Simulation summary

* YAuGa (P-6m2): r2SCAN principal EFG component V_zz at the Au site 41.7 ×10²¹ V/m², quadrupole asymmetry parameter for gold 0.00, modulus of the gold nuclear quadrupole coupling e²Qq/h 552 MHz, highest Au NQR frequency 276 MHz